crystal; symmetry; case; method; remark; result
CuInS2; R3m; electrons; r2SCAN + SOC; The undoped crystal's own electrons and holes change the coefficient by 10 μV/K or more up to 10²⁰ per cm³ at 300 K, up to 10²⁰ at 600 K and up to 10²⁰ at 900 K, and the second set's often at heavier doping and lower temperature too. Those values hang on the overlap, and on giving electrons and holes the same relaxation time. r2SCAN can close a real gap. HSE06 gives these bands a gap of 0.02 eV; "highest power factor normalised by the relaxation time at room temperature 5.1 ×10¹⁰ W/(m K² s); highest power factor normalised by the relaxation time at 600 K 8.9 ×10¹⁰ W/(m K² s); highest power factor normalised by the relaxation time at 900 K 22 ×10¹⁰ W/(m K² s)"
FP5Sr8; I-4; -; r2SCAN and r2SCAN+rVV10; has imaginary modes; "electronic contribution to the dielectric constant 6.69; refractive index (RI) 2.59; birefringence 0.082; R (below E_g) 0.196; α_e 60.0 Å³ per formula unit; frequency of the highest polar LO mode 301 cm⁻¹"
Cd3TeS2; Fdd2; -; r2SCAN+rVV10 and r2SCAN; -; "maximum longitudinal piezoelectric coefficient e_33* 0.29 C m⁻²; highest longitudinal piezoelectric charge constant d 6.2 pC/N; largest shear piezoelectric modulus d 10.8 pC/N; magnitude of d_h 0.3 pC/N; largest longitudinal piezoelectric voltage constant 68.8 mV m/N; max. thickness-mode k² 1.1 %"
BaMo2O14P4; C2/c; evaluated at temperature T = 600 K; r2SCAN+U; -; "median phonon MFP for thermal transport 3.4 nm; median v_g of heat-carrying phonons 2.5 km s⁻¹; median lifetime of the phonons responsible for heat conduction 1.3 ps"